Calculated properties

rev-vdW-DF2 gives Sn2WMoS8 (space group Pmm2) (-3% biaxial strain in the (100) plane) (remark: doubtful: it includes the strain energy of another functional's geometry) an energy relative to the unstrained cell of 6.393 meV/atom.
PET-OMat-S (machine-learned potential) predicts that Mg4VN4 (space group P-43m) (+1.2% biaxial strain in the (110) plane) has an energy relative to the unstrained cell of 2.779 meV/atom and a mean in-plane stress, positive in tension of 2.937 GPa.
MACE-MPA-0+D3(BJ) (machine-learned potential) gives hexagonal SrTiO3 (space group P63/mmc) (+2% uniaxial strain along [1-100], other dimensions held) an energy relative to the unstrained cell of 2.862 meV/atom and a uniaxial stress, positive in tension of 4.458 GPa.
MACE-MPA-0 (machine-learned potential) gives orthorhombic NbMoN2 (space group Imm2) (-1.5% biaxial strain in the (001) plane) an energy relative to the unstrained cell of 10.32 meV/atom and a mean in-plane stress, positive in tension of -10.61 GPa.